compound	system	theory	remark	IR intensity per cell with the field normal to the surface [km/mol]
low-cristobalite SiO2(101) (single-silanol coverage: 4.9 nm⁻²)	band of the O-H stretch of OH bonded to Si (one mode per cell) at the reacting site after the step O-SiMe3* + BCl3 → O-BCl2* + SiMe3Cl (earlier: SiMe3(NMe2) binds at O-H and loses NMe2 as HNMe2), computational cell 1.6 nm² in area	DFT-PBEsol	not checked against measurements; the product may have lower forms	9.3